r2SCAN on r2SCAN+rVV10 geometries predicts that one N2 molecule in Nb2O5 (amorphous) (at one cell's bottleneck, in a ring of 6 Nb and 6 O atoms, centred 2.14 Å from the nearest atom of the undisturbed glass, closest contact N to O 2.55 Å) (remark: not checked against measurements; a learned potential made the glass; bonds of the glass change) has a permeation barrier (highest point on the lowest-barrier path through the glass, relative to the free gas) of 1.03 eV and a diffusion activation energy ED (maximum along the most favourable pathway through the glass, measured from the most stable site) of 1.18 eV. PBE0-D3(BJ) on r2SCAN+rVV10 geometries gives one NH3 molecule in GeS2 (amorphous) (at one cell's bottleneck, in a ring of 11 Ge and 11 S atoms, centred 2.4 Å from the nearest atom of the undisturbed glass, closest contact H to S 2.24 Å) (remark: not checked against measurements; a learned potential made the glass; the barrier is only a lower bound for its path; a lower path may be missing) a permeation barrier (highest point on the lowest-barrier path through the glass, relative to the free gas) of 0.42 eV and a diffusion activation energy ED (maximum along the most favourable pathway through the glass, measured from the most stable site) of 2.46 eV.